Within ωB97M-V/SMD//B3LYP-D4, the first intermediate (INT1) of the SiH₂(OH)-Ge(GeH₃)₃ + HF₂⁻ reaction in water (Si–Ge bond cleavage, cluster model of SiGe) (3 further explicit waters, etchant at 1 mol/L, associative path; at this point: adduct) is found to have a Si(central)–Ge(leaving) Wiberg index of 0.89, a charge of the central Si in Knizia's intrinsic atomic orbital scheme of 0.98 e, a q_IAO(leaving Ge) of -0.19 e and a WBI(Si–F, new bond) of 0.38.
the first intermediate (INT1) of the Si(GeH₃)₂(OH)-GeH₃ + HF₂⁻ reaction in water (Si–Ge bond cleavage, cluster model of SiGe) (3 further explicit waters, etchant at 1 mol/L, associative path; at this point: adduct) was studied in ωB97M-V/SMD//B3LYP-D4, where its Si(central)–Ge(leaving) Wiberg index equals 0.94, its charge of the central Si in Knizia's intrinsic atomic orbital scheme equals 0.73 e, its q_IAO(leaving Ge) equals 0.18 e and its WBI(Si–F, new bond) equals 0.38.
the second intermediate in the aqueous oxidation of the Si-Ge bond of SiH(OH)2-GeH3 (a cluster model of SiGe) by H2O2 (3 further explicit waters, etchant at 1 mol/L, multistep oxidation; at this point: adduct) was studied in ωB97M-V/SMD//B3LYP-D4, where its Si(central)–Ge(leaving) Wiberg index equals 0.89, its charge of the central Si in Knizia's intrinsic atomic orbital scheme equals 1.24 e and its q_IAO(leaving Ge) equals 0.15 e.
the first transition state in the aqueous cleavage of the Si-Ge bond of SiH2(OH)-Ge(SiH3)3 (a cluster model of SiGe) by F⁻ (3 further explicit waters, etchant at 1 mol/L, associative path; at this point: Si-F forms) was studied in ωB97M-V/SMD//B3LYP-D4, where its Si(central)–Ge(leaving) Wiberg index equals 0.90, its charge of the central Si in Knizia's intrinsic atomic orbital scheme equals 0.98 e, its q_IAO(leaving Ge) equals -0.33 e and its Wiberg bond order of the Si–F bond being formed equals 0.18.
TS1 for Si-Ge cleavage of SiH₂(OH)-Ge(GeH₃)₃ (SiGe cluster model) by aqueous F⁻ (3 further explicit waters, etchant at 1 mol/L, associative path; at this point: Si-F forms) was studied in ωB97M-V/SMD//B3LYP-D4, where its Si(central)–Ge(leaving) Wiberg index equals 0.86, its charge of the central Si in Knizia's intrinsic atomic orbital scheme equals 1.00 e, its q_IAO(leaving Ge) equals -0.20 e and its Wiberg bond order of the Si–F bond being formed equals 0.17.
the first intermediate in the aqueous cleavage of the Si-Ge bond of Si(GeH3)3-GeH3 (a cluster model of SiGe) by HF (3 further explicit waters, etchant at 1 mol/L, associative path; at this point: adduct) was studied in ωB97M-V/SMD//B3LYP-D4, where its Si(central)–Ge(leaving) Wiberg index equals 0.95, its charge of the central Si in Knizia's intrinsic atomic orbital scheme equals 0.34 e, its q_IAO(leaving Ge) equals 0.22 e and its WBI(Si–F, new bond) equals 0.26.
the first transition state (TS1) for OH⁻ attack on SiH(GeH₃)(OH)-GeH₃ (a cluster representing SiGe) leading to Si–Ge bond rupture in water (3 further explicit waters, etchant at 1 mol/L, associative path; at this point: Si-O forms and H transfer) was studied in ωB97M-V/SMD//B3LYP-D4, where its Si(central)–Ge(leaving) Wiberg index equals 0.94, its charge of the central Si in Knizia's intrinsic atomic orbital scheme equals 0.79 e, its q_IAO(leaving Ge) equals 0.18 e and its Wiberg bond order of the Si–O bond being formed equals 0.12.
the first transition state in the aqueous cleavage of the Si-Ge bond of Si(OSiH3)2(GeH3)-GeH3 (a cluster model of SiGe under its native oxide) by F⁻ (3 further explicit waters, etchant at 1 mol/L, associative path; at this point: Si-F forms) was studied in ωB97M-V/SMD//B3LYP-D4, where its Si(central)–Ge(leaving) Wiberg index equals 0.91, its charge of the central Si in Knizia's intrinsic atomic orbital scheme equals 1.15 e, its q_IAO(leaving Ge) equals 0.18 e and its Wiberg bond order of the Si–F bond being formed equals 0.20.
the first saddle point along the Si–Ge bond-breaking path for Si(GeH₃)₂(OH)-GeH₃ (SiGe cluster model) + H2O in the aqueous phase (3 further explicit waters, in pure water, associative path; at this point: Si-O forms and H transfer) was studied in ωB97M-V/SMD//B3LYP-D4, where its Si(central)–Ge(leaving) Wiberg index equals 0.67, its charge of the central Si in Knizia's intrinsic atomic orbital scheme equals 0.87 e, its q_IAO(leaving Ge) equals -0.06 e and its Wiberg bond order of the Si–O bond being formed equals 0.45.
Within ωB97M-V/SMD//B3LYP-D4, the first transition state in the aqueous oxidation of the Si-Ge bond of Si(GeH3)(OH)2-GeH3 (a cluster model of SiGe) by H2O2 (3 further explicit waters, etchant at 1 mol/L, multistep oxidation; at this point: Si-O forms and H transfer) is found to have a Si(central)–Ge(leaving) Wiberg index of 0.89, a charge of the central Si in Knizia's intrinsic atomic orbital scheme of 1.16 e, a q_IAO(leaving Ge) of 0.14 e and a Wiberg bond order of the Si–O bond being formed of 0.36.
Within ωB97M-V/SMD//B3LYP-D4, intermediate 1 in the scission of the Si-Ge bond of SiGe (cluster model Si(GeH₃)(OH)₂-GeH₃) by H₃PO₄ in an aqueous medium (3 further explicit waters, etchant at 1 mol/L, associative path; at this point: adduct) is found to have a Si(central)–Ge(leaving) Wiberg index of 0.88, a charge of the central Si in Knizia's intrinsic atomic orbital scheme of 1.24 e and a q_IAO(leaving Ge) of 0.14 e.
Within ωB97M-V/SMD//B3LYP-D4, the first transition state (TS1) for HF₂⁻ attack on SiHF₂-GeH₃ (a cluster representing SiGe) leading to Si–Ge bond rupture in water (3 further explicit waters, etchant at 1 mol/L, associative path; at this point: Si-F forms) is found to have a Si(central)–Ge(leaving) Wiberg index of 0.94, a charge of the central Si in Knizia's intrinsic atomic orbital scheme of 1.35 e, a q_IAO(leaving Ge) of 0.18 e and a Wiberg bond order of the Si–F bond being formed of 0.14.